Calculations on S on Si's site next to Te on Si's site in diamond cubic Si (Fd-3m) (charge +1, spin 1/2, about Cs symmetry, nucleus: Si with 1 S at 2.31 Å and 3 Si at 2.33 to 2.35 Å, with the most spin, mean of 2 alike) with DFT-HSE06 (remark: probably depends on the cell's size; sensitive to the k-mesh) yield a net spin on the atom (in its Voronoi cell) of 0.086 electrons, a net s spin on the atom (in its PAW sphere) of 0.004 electrons, a net p spin on the atom (in its PAW sphere) of 0.028 electrons and a net d spin on the atom (in its PAW sphere) of 0.001 electrons.
With DD-PBE0 on HSE06 geometries, we obtain for an Ag-on-Si substitution in 3C-SiC (3C polytype, charge -1, spin 1, about C3v symmetry, nucleus: Si with 4 C at 1.84 to 1.90 Å, 1.84 Å from the atom with the most spin, mean of 6 alike) a net spin on the atom (in its Voronoi cell) of 0.015 electrons.
With DD-PBE0 on HSE06 geometries, we obtain for a Cr-on-Si substitution in zinc-blende Si<sub>0.5</sub>Ge<sub>0.5</sub> (F-43m) (an ordered alloy, charge -1, spin 3/2, about C3v symmetry, nucleus: Ge with 3 Si at 2.37 to 2.40 Å and 1 Cr at 2.46 Å, 2.46 Å from the atom with the most spin, mean of 3 alike) (remark: may be spin-contaminated) a net spin on the atom (in its Voronoi cell) of -0.089 electrons.
With DD-PBE0 on HSE06 geometries, we obtain for a Tc-on-Si substitution in β-Si<sub>3</sub>N<sub>4</sub> (charge -2, spin 1/2, about C1 symmetry, nucleus: Si with 4 N at 1.65 to 1.78 Å, 2.6 Å from the atom with the most spin) a net spin on the atom (in its Voronoi cell) of -0.005 electrons.
With PBEsol on HSE06 geometries, we obtain for the complex formed by N in an interstitial position and a Nb-on-Hf substitution in m-HfO<sub>2</sub> (charge -1, spin 1/2, about C1 symmetry, nucleus: Hf with 7 O at 2.03 to 2.86 Å and 1 N at 2.18 Å, 3.53 Å from the atom with the most spin) (remark: this charge is never the stable one) a net spin on the atom (in its Voronoi cell) of 0.014 electrons.
Calculations on the complex formed by a Sc-on-Hf substitution and a F-on-O substitution in ordered Hf<sub>0.5</sub>Zr<sub>0.5</sub>O<sub>2</sub> (Pc) (polar orthorhombic phase, Hf and Zr in alternate (001) planes, charge +1, spin 1/2, on the O site with 2 Hf and 1 Zr at a mean 2.11 Å, about C1 symmetry, nucleus: Sc with 6 O at 2.07 to 2.25 Å and 1 F at 2.15 Å, part of the defect, 2.25 Å from the atom with the most spin) with PBEsol on HSE06 geometries (remark: a lower, rearranged state exists) yield a net spin on the atom (in its Voronoi cell) of -0.007 electrons.
Calculations on Ni in an interstitial position in sapphire (Al<sub>2</sub>O<sub>3</sub>) (charge +1, spin 1/2, about Ci symmetry, nucleus: Al with 6 O at 1.84 to 1.99 Å, 3.68 Å from the atom with the most spin, mean of 2 alike) with DFT-HSE06 yield a net spin on the atom (in its Voronoi cell) of 0.002 electrons and a net p spin on the atom (in its PAW sphere) of 0.001 electrons.
Calculations on the complex formed by a Sn-on-Si substitution and a Mg-on-Si substitution in alpha-quartz SiO<sub>2</sub> (P3<sub>2</sub>21) (charge -1, spin 1/2, about C1 symmetry, nucleus: Si with 4 O at 1.60 to 1.62 Å, 4.62 Å from the atom with the most spin) with DD-PBE0 on HSE06 geometries (remark: HSE06, which gave the structure, may spread the hole too far) yield a net spin on the atom (in its Voronoi cell) of 0.000 electrons.
With DFT-HSE06, we obtain for the complex formed by a Zr-on-La substitution and a N-on-O substitution in hexagonal La<sub>2</sub>O<sub>3</sub> (P-3m1) (charge +1, spin 1/2, on the O site with 6 La at a mean 2.73 Å, about C1 symmetry, nucleus: La with 6 O at 2.36 to 2.76 Å and 1 N at 2.81 Å, 2.81 Å from the atom with the most spin) (remark: this charge is never the stable one) a net spin on the atom (in its Voronoi cell) of 0.013 electrons, a net s spin on the atom (in its PAW sphere) of 0.001 electrons, a net p spin on the atom (in its PAW sphere) of 0.005 electrons, a net d spin on the atom (in its PAW sphere) of 0.001 electrons and a net f spin on the atom (in its PAW sphere) of 0.003 electrons.
With DD-PBE0 on HSE06 geometries, we obtain for the complex formed by an O vacancy and a Cl-on-O substitution in baddeleyite (ZrO<sub>2</sub>) (charge 0, spin 1/2, on the O site with 3 Zr at a mean 2.09 Å and the O site with 3 Zr at a mean 2.09 Å, about C1 symmetry, nucleus: Zr with 6 O at 2.03 to 2.32 Å, 4.01 Å from the atom with the most spin) a net spin on the atom (in its Voronoi cell) of -0.045 electrons.
With r2SCAN on HSE06 geometries, we obtain for a substitutional Au dopant in diamond-cubic Ge (at the measured lattice, charge -2, spin 1/2, about Cs symmetry, nucleus: Ge with 4 Ge at 2.45 to 2.46 Å, 7.94 Å from the atom with the most spin, mean of 2 alike) (remark: sensitive to the k-mesh) a net spin on the atom (in its Voronoi cell) of 0.024 electrons.
Calculations on a W-on-Ga substitution in zinc-blende GaP (charge +1, spin 1, about Td symmetry, nucleus: P with 4 Ga at 2.35 to 2.37 Å, 4.54 Å from the atom with the most spin, mean of 12 alike) with r2SCAN on HSE06 geometries yield a net spin on the atom (in its Voronoi cell) of 0.005 electrons.
With r2SCAN on HSE06 geometries, we obtain for O on C's site next to O on C's site in C (Fd-3m) (charge +1, spin 1/2, about Cs symmetry, nucleus: C with 4 C at 1.53 to 1.55 Å, 2.34 Å from the atom with the most spin) a net spin on the atom (in its Voronoi cell) of 0.029 electrons.
Calculations on the complex formed by a P antisite on the In site and a C-on-P substitution in cubic InP (F-43m) (charge 0, spin 1/2, about Cs symmetry, nucleus: P with 1 P at 2.37 Å and 3 In at 2.60 to 2.67 Å, 3.8 Å from the atom with the most spin, mean of 2 alike) with PBEsol on HSE06 geometries yield a net spin on the atom (in its Voronoi cell) of 0.076 electrons.
Calculations on an Al-on-Y substitution in cubic Y<sub>2</sub>O<sub>3</sub> (charge +1, spin 1/2, on the Y site with 6 O at a mean 2.28 Å, about C1 symmetry, nucleus: Y with 6 O at 2.23 to 2.39 Å, 2.23 Å from the atom with the most spin) with DFT-HSE06 yield a net spin on the atom (in its Voronoi cell) of -0.014 electrons, a net s spin on the atom (in its PAW sphere) of -0.002 electrons, a net p spin on the atom (in its PAW sphere) of -0.008 electrons and a net d spin on the atom (in its PAW sphere) of -0.016 electrons.